VTaO4 (I4_1md), start: HSE06
functional: spin-polarised G₀W₀@HSE06
margin from the conduction edge up to the lowest empty d level by G0W0 from HSE06: 0.00 eV

defect chalcopyrite manganese thiogallate, start: HSE06
functional: spin-polarised G₀W₀@HSE06
margin from the conduction edge up to the lowest empty d level by G0W0 from HSE06: 0.51 eV